Computed values

| Formula | Space group | Functional | Band center of the strongest IR absorption [cm^-1] | I_IR of the strongest band [km/mol] | sum of infrared (IR) band intensities [km/mol] | Frequency of the highest polar LO mode [cm^-1] |
|---|---|---|---|---|---|---|
| Zn3(BO3)2 | P-1 | r²SCAN | 1247 | 2124 | 7475 | 1397 |
| Bi4Te3Se3 | R3m | r2SCAN+rVV10 and r2SCAN | 73 | 4011 | 4739 | 166 |
| kyanite (Al2SiO5) | P-1 | r²SCAN | 938 | 556 | 6524 | 1095 |
| hexagonal antiperovskite Ba3SbN | - | r2SCAN+rVV10 and r2SCAN | 336 | 2382 | 5000 | 394 |
| Sr2CuWO6 | I4/m | r2SCAN and HSE06 | 622 | 3472 | 10850 | 789 |
| Gd2OS2 | P21/c | r2SCAN and HSE06 | 197 | 455 | 3404 | 480 |
| LiMoP2O7 | P21 | r2SCAN+U and HSE06 | 1067 | 1488 | 8892 | 1249 |
| PbTe2 | Pa-3 | r2SCAN+rVV10 and r2SCAN | 81 | 322 | 462 | 106 |
| YCrSeO6 | P-31c | r2SCAN+U and HSE06 | 489 | 2949 | 7028 | 759 |
| YWN3 | R3c | r²SCAN | 282 | 5269 | 15482 | 851 |
| Y3AuO6 | P-1 | r²SCAN | 331 | 1396 | 7765 | 686 |
| Ruddlesden-Popper Ba3Zr2S7 | I4/mmm | r2SCAN+rVV10 and r2SCAN | 351 | 4181 | 12291 | 433 |
| BaZrF6 | P21/c | r²SCAN | 477 | 447 | 2371 | 586 |
| NO3Br | P212121 | r2SCAN+rVV10 and r2SCAN | 1183 | 1982 | 4433 | 1607 |
| LiDySe2 | R-3m | r²SCAN | 150 | 852 | 1595 | 314 |
| BaCuSi2P3 | P21/m | r²SCAN | 474 | 871 | 2588 | 503 |
| chondrodite (Mg5Si2O8F2) | - | r²SCAN | 976 | 1255 | 9061 | 1065 |
| Hg2Cd3SeS4 | I-4m2 | r2SCAN+rVV10 and r2SCAN | 218 | 805 | 3139 | 288 |
| Li2VF6 | P42/mnm | r2SCAN+U and HSE06 | 557 | 1127 | 3734 | 724 |
| Cs2CdV2O6Cl2 | Cm | r²SCAN | 691 | 3048 | 7824 | 1017 |
| ZnBeS2 | I-42d | r²SCAN | 535 | 851 | 1787 | 595 |
| beta-SnF2 | - | r²SCAN | 350 | 244 | 1227 | 511 |
| YAgW2O8 | C2/m | r²SCAN | 575 | 2000 | 10748 | 961 |
| FeAlO3 | R-3 | r2SCAN+U and HSE06 | 498 | 1943 | 4711 | 782 |
| W2MoTe6 | P3m1 | r2SCAN+rVV10 and r2SCAN | 238 | 272 | 536 | 293 |
| BaYInO4 | P21/c | r²SCAN | 294 | 922 | 5326 | 647 |
| TeSO5 | P-1 | r2SCAN+rVV10 and r2SCAN | 756 | 554 | 7335 | 1324 |
| K3AuSn4 | Pmmn | r²SCAN | 87 | 137 | 464 | 182 |
| NpCl4 | I41/amd | r2SCAN+rVV10 and HSE06 | 220 | 661 | 1369 | 301 |
| Mg3CdS4 | P-43m | r²SCAN | 332 | 1330 | 2825 | 412 |
| SrRh2(SeO3)4 | P2/m | r²SCAN | 630 | 3545 | 12202 | 829 |
| Ta3Sb(PO4)6 | R3 | r²SCAN | 918 | 9341 | 49091 | 1250 |